With r2SCAN with HSE06 band edges, we obtain for the N_O defect in NbAlBa₂O₆ (Fm3̄m, No. 225) (in the growth limit that most favours this defect) an E_f(q = +1, EF = E_VBM) of 0.83 eV, an E_f(q = 0, EF = E_VBM) of 2.30 eV and an E_f(q = -1, EF = E_VBM) of 4.00 eV.

With r2SCAN with HSE06 band edges, we obtain for an Er atom occupying a Sn lattice site in trigonal Ti2SnO6 (P-31m) (optimal growth conditions for forming the defect) (remark: further charges may be stable) an E_f(q = -1, EF = E_VBM) of 2.19 eV.

Calculations on the F_Te defect in CdAg₂GeTe₃Se (Cm, No. 8) (4b site (0.12, 0.23, 0.73), under growth conditions most favorable to the defect) with r2SCAN+rVV10 with HSE06 band edges yield an E_f(q = +1, EF = E_VBM) of 1.03 eV and an E_f(q = -1, EF = E_VBM) of 1.98 eV.

Calculations on the Cu_Ga defect in Ga₂CuAsSe₂ (I4̄m2, No. 119) (in the growth limit that most favours this defect) with r2SCAN with HSE06 band edges (remark: further charges may be stable) yield an E_f(q = 0, EF = E_VBM) of 1.22 eV, an E_f(q = -1, EF = E_VBM) of 1.28 eV and an E_f(q = -2, EF = E_VBM) of 1.73 eV.

Calculations on the N_S defect in stannite ZnCu₂SiS₄ (in the growth limit that most favours this defect) with r2SCAN with HSE06 band edges yield an E_f(q = 0, EF = E_VBM) of 2.27 eV and an E_f(q = -1, EF = E_VBM) of 3.18 eV.

With r2SCAN with HSE06 band edges, we obtain for Mg on Al's site in AgAlGe2O6 (C2/c) (in equilibrium with the phases into which the crystal would decompose) (remark: further charges may be stable) an E_f(q = 0, EF = E_VBM) of 0.82 eV and an E_f(q = -1, EF = E_VBM) of 2.33 eV.

Calculations on the V_Sb defect in rhombohedral GeSb₂Te₄ (in the growth limit that most favours this defect) with r2SCAN+rVV10 with HSE06 band edges yield an E_f(q = 0, EF = E_VBM) of 0.66 eV, an E_f(q = -1, EF = E_VBM) of 0.66 eV, an E_f(q = -2, EF = E_VBM) of 0.67 eV and an E_f(q = -3, EF = E_VBM) of 0.68 eV.

Calculations on the La_Ca defect in CaAl₂O₇B₂ (R3̄c, No. 167) (in the growth limit that most favours this defect) with r2SCAN with HSE06 band edges yield an E_f(q = +1, EF = E_VBM) of -3.15 eV, an E_f(q = 0, EF = E_VBM) of 2.55 eV and an E_f(q = -1, EF = E_VBM) of 8.68 eV.

With r2SCAN with HSE06 band edges, we obtain for Si vacancy in Ti2Pt2SnSi (Pm) (site 1a at 0.25 0 0.24, in the growth that favours it most) (remark: further charges may be stable) an E_f(q = +1, EF = E_VBM) of 2.73 eV, an E_f(q = 0, EF = E_VBM) of 3.10 eV, an E_f(q = -1, EF = E_VBM) of 3.76 eV, an E_f(q = -2, EF = E_VBM) of 4.61 eV, an E_f(q = -3, EF = E_VBM) of 5.62 eV and an E_f(q = -4, EF = E_VBM) of 6.86 eV.

With r2SCAN with HSE06 band edges, we obtain for the V_O defect in AlY₃O₆ (Cmc2₁, No. 36) (8b site (0.16, 0.02, 0.27), under growth conditions most favorable to the defect) an E_f(q = -4, EF = E_VBM) of 25.49 eV.

Calculations on interstitial Ni in ZrO2 (Pca21) (in the growth that favours it most) with r2SCAN with HSE06 band edges (remark: further charges may be stable) yield an E_f(q = -2, EF = E_VBM) of 12.87 eV.

With r2SCAN with HSE06 band edges, we obtain for the Geᵢ defect in Li₄GeO₄ (Cmcm, No. 63) (in the growth limit that most favours this defect) an E_f(q = -2, EF = E_VBM) of 16.23 eV and an E_f(q = -3, EF = E_VBM) of 22.81 eV.